Compound	Space group	System	Method	Coherence fraction κC/κL at room temperature (MLIP, BTE) [%]	Four-phonon scattering fraction for heat-carrying phonons at room temperature (BTE, MLIP) [%]	Phonon mean free path at 50% cumulative lattice thermal conductivity at room temperature (BTE, machine-learning potential) [nm]	MLIP lattice thermal conductivity in the a direction at room temperature from the phonon BTE [W/m-K]	κph,b (300 K, MLIP + BTE) [W/m-K]	Lattice thermal conductivity along the c axis at room temperature (BTE, MLIP) [W/m-K]
Mg2ThSiN4	P3121	temperature: 300	Boltzmann equation in PET-MAD, on a structure that the potential relaxed and DFT didn't	32.29	7.4	22.8	1.61	1.61	2.59